| compound | case | theory | remark | result |
|---|---|---|---|---|
| near-interfacial O_i defect in an a-ZrO₂/a-Al₂O₃ stack | a-Al₂O₃ side, 0.9 Å from interface 1, nearest neighbors 2 Al and 1 Zr (q = +2), 3 Al (q = -2) | TASK | one site in one model; the defect moves or rebonds away from this site; not converged with the cell's size; its depth differs with its charge; the same calculation in HSE06 missed its lab check | transition level above valence band of amorphous ZrO2 (0/-2) 1.60 eV |
| an O vacancy near the interface of amorphous ZrO2 on amorphous SiO2 | 0.6 Å into the amorphous ZrO2 from interface 2, at a site bonded to 1 Si + 2 Zr | TASK | one site in one model; the glass itself may hold the carrier; includes a wider rearrangement of the stack; not converged with the cell's size; the same calculation in HSE06 missed its lab check | transition level above valence band of amorphous ZrO2 (0/-1) 4.37 eV; transition level above valence band of amorphous ZrO2 (-1/-2) 4.20 eV |